DFT results

Formula & Symmetry & Method & E$_{form}$ [eV atom⁻¹] \\
\hline
trigonal MgH$_{6}$C$_{2}$O$_{6}$S$_{2}$ & P$\bar{3}$, #147 & r²SCAN+rVV10 & -1.1 \\